1. GeN3Sr3 in R-3: optB88-vdW E_form -1.10 eV per atom
2. CdHg4Se4Te in Cm: MACE-MPA-0 (machine-learned potential) E_form -0.29 eV per atom
3. BrCl5In2Mg2 in I4/mmm: DFT-PBEsol E_form -1.41 eV per atom
4. CaSe4Zn3 in P-43m: DFT-PBEsol E_form -0.86 eV per atom